First-principles data

Q: What does r²SCAN+D3(BJ) give for monoclinic In2Ga2TeS5 (Cm, no. 8)?
A: The average electron effective mass is 0.23 m₀.

Task: estimate the r²SCAN+rVV10 result for ScHBrI (P63mc).
Answer: average electron effective mass 1.35 m₀

Q: What does WC give for trigonal KIrS2 (P-3m1, no. 164)?
A: The average electron effective mass is 0.43 m₀.

Task: estimate the DFT (PBEsol) result for Al5P2As2Sb (I-4m2).
Answer: average electron effective mass 0.36 m₀

Q: What does HSE06 hybrid DFT give for monoclinic MgPb2SnTe2S2 (P2/m, no. 10) (remark: doubtful: the gap is so narrow that the bands may be inverted)?
A: The average electron effective mass is 0.16 m₀.

Q: What does DFT (PBEsol) give for monoclinic CaPbCdO2I2 (Cm, no. 8)?
A: The average electron effective mass is 0.57 m₀.

Task: estimate the DFT (PBEsol) result for tetragonal MgIn2GeN4 (I-42m, no. 121).
Answer: average electron effective mass 0.11 m₀

Task: estimate the HSE12s result for Ba2Bi2O2TeS2 (C2/m).
Answer: average electron effective mass 0.35 m₀

Q: What does revTPSS give for tetragonal Y2VAsO8 (I-4m2, no. 119)?
A: The average electron effective mass is 2.12 m₀.

Task: estimate the HSE06+D3(BJ) result for triclinic Mo2O2Br7Cl (P1, no. 1).
Answer: average electron effective mass 0.98 m₀

Q: What does DFT (PBEsol) give for tetragonal YInV2O8 (I-4, no. 82) (remark: doubtful)?
A: The average electron effective mass is 2.04 m₀.

Task: estimate the HSE06 hybrid DFT result for Cs2PbClI3Br2 (Fmm2).
Answer: average electron effective mass 0.27 m₀